Tm2O2S (P-3m1, #164)
functional: r2SCAN+rVV10
remark: 4f moments left out
net magnetization: 0.00 μB/atom

KY2(CN)(CN2)3 (P2_1/m, #11)
functional: r2SCAN meta-GGA
net magnetization: 0.00 μB/atom

Ti4Au4C3 (P-3m1, #164)
functional: r2SCAN meta-GGA
net magnetization: 0.00 μB/atom

TiAl2Ge (Pmma, #51)
functional: r2SCAN meta-GGA
net magnetization: 0.00 μB/atom